First-principles data

According to DFT (r2SCAN), the (010) surface of LaCrSe3 [Pnma] (3.9 Å film) has an ionization potential of 5.17 eV.
According to HSE06+D3(BJ), a sheet of Sb4SeTe5 [P2/m] (1-layer) has an ionization potential of 5.16 eV.
At the DFT (LDA) level, a (001) film of RbTiSe2 (about 8 Å thick (on the ordered crystal's own axes), with S for the outermost Se) shows an ionization potential of 3.84 eV.
At the rMGGAC level, the (100) surface of SnSeTe [C2/m] (5.8 Å film) shows an ionization potential of 5.72 eV.
According to HSEsol, the (010) CuScSrTe3 surface [P21/m] (thickness t = 6.3 Å) has an ionization potential of 4.81 eV.
According to r2SCAN+rVV10, the (010) MnCoY2O6 surface [P21/c] (thickness t = 5.6 Å) has an ionization potential of 5.37 eV.
At the PBEsol+D3(BJ) level, a sheet of GaIn3Se4 (remark: doubtful) shows an ionization potential of 5.77 eV.
According to DFT-PBEsol, the (001) TaTlSe3 surface [Pnma] (thickness t = 22.1 Å) has an ionization potential of 5.03 eV.
According to rVV10, a sheet of WMoS2Se2 [C2/m] (3 layers) (remark: doubtful) has an ionization potential of 4.68 eV.
According to DFT (r2SCAN), the (100) Al5P2Sb3 surface [I-4m2] (thickness t = 8.3 Å) has an ionization potential of 5.07 eV.
According to HISS, the (110) Cd2OSe surface [I-42d] (thickness t = 3.9 Å) has an ionization potential of 6.95 eV.
According to N12-SX, the (11-20) CdPb2Te3 surface [P-3m1] (thickness t = 11.1 Å) has an ionization potential of 4.94 eV.
At the DFT (r2SCAN) level, the (11-20) Al2In2NP3 surface [P3m1] (thickness t = 3.8 Å) shows an ionization potential of 5.80 eV.
According to DFT (r2SCAN), the (010) surface of LaAuS2 [C2/m] (11.5 Å film) has an ionization potential of 5.14 eV.
At the hybrid DFT (HSE06) level, the (100) CrNa2KO4 surface [I-42m] (thickness t = 14.4 Å) shows an ionization potential of 5.45 eV.
According to DFT (r2SCAN), the (10-10) surface of LiIrF6 [R-3] (4.5 Å film) has an ionization potential of 7.90 eV.